According to PET-OMAD-S+D3(BJ) (machine-learned potential), Y2Sc3InN6 (C2/m) has a shear modulus (Hill average) of 125.1 GPa and a Young's modulus (Hill average) of 308.1 GPa.
At the DFT (LDA) level, AlMn2ScC (No. 123) (ferromagnetic (100) planes stacked antiferromagnetically) (remark: doubtful: it includes the strain energy of another functional's geometry) shows an energy relative to the ferromagnetic start of 42.15 meV per Mn atom.
At the DFT-PBE level, Au2LiSbI6 (No. 83) shows a lowest optical phonon at the zone centre (negative if imaginary) of -82.24 cm⁻¹.
According to PET-MAD-S 1.6 (machine-learned potential), TiGe (No. 216) has a volume of 24.5 Å³ per atom.
According to DFT-PBE, an ultrathin sheet of Bi2Sb4Te9 (in-plane ε_xx = ε_yy = +1%) has an electron affinity of 4.56 eV.
At the RPBE level, CuGaF2Cl2 (P4mm) (remark: doubtful: it includes the strain energy of another functional's geometry) shows a formation energy of -1.11 eV per atom.
According to rigid-ion Morse (force field), Ti3SiO8 (P2/m) has a volume of 9.9 Å³ per atom.
At the LDA+SOC level, Ga2TeSe (No. 8) (under +1.5% shear between [100] and [010]) shows a density of states within about 0.2 eV of the Fermi level of 0.023 states/eV per atom.
At the DFT (LDA) level, InAl5N6 (No. 164) (under +5.4% shear between [1-100] and [0001]) shows an energy relative to the unstrained cell of 13.78 meV/atom and a shear stress of 9.291 GPa.
According to PET-OMat-S (machine-learned potential), PbAuYMg (No. 216) has a longitudinal speed of sound in a polycrystal of 3.128 km/s, a transverse speed of sound in a polycrystal of 1.360 km/s and an elastic Debye temperature of 159.3 K.
At the DFT-PBE level, an ultrathin sheet of WMoS4 (+3% in-plane uniaxial strain perpendicular to the shortest lattice vector) shows a lattice constant a of 3.165 Å, a lattice constant b of 5.684 Å, a mean distance to the nearest neighbour of 2.416 Å, a height between the outermost atoms of 3.110 Å, a shortest distance from S to its first shell of neighbours of 2.415 Å and a longest distance from S to its first shell of neighbours of 2.451 Å.
At the HSE06@PBE level, HfPbSr2O6 (No. 25) shows a calculated band gap of 1.81 eV.